Simulation summary

Calculations on Sc2Ge2Te5 (P-3m1, no. 164) with rVV10 (remark: doubtful: it includes the strain energy of another functional's geometry) yield an energy of formation of -0.7 eV per atom.